When Sn at an W site in a-W36Si14N50 (mean across local environments, one per site) is calculated with PBEsol on r2SCAN geometries (remark: not checked against measurements; a learned potential made the glass; the glass settled further at some sites; sites were chosen for an easy hop of the host's atom), the barrier to hop into a neighbouring W vacancy is 1.20 eV.
When Sn on W's site in amorphous W39Si23N38 (mean over sites) is calculated with RPBE on r2SCAN geometries (remark: not checked against measurements; a learned potential made the glass; some hops end in hardly any well; sites were chosen for an easy hop of the host's atom), the barrier to hop into a neighbouring W vacancy is 1.24 eV.